Formula, Space group, Case, Method, Ionization energy [eV]
In1 Ni2 Sb1 Zr2(001) slab, I4̄2d, "top layer half a plane of Ni, then Zr₂InSb, from the bulk band edges", DFT-HSE06, 4.43